Simulation summary

cubic Cr2Os (space group Fd-3m); PET-OMat-S (machine-learned potential); VRH shear modulus G: 121.2 GPa; isotropic Young's modulus in the Voigt–Reuss–Hill (VRH) scheme: 317.7 GPa; elastic tensor component C11: 428.3 GPa; elastic tensor component C12: 205.8 GPa; elastic tensor component C44: 128.3 GPa; Poisson's ratio from the Hill-averaged bulk and shear moduli: 0.311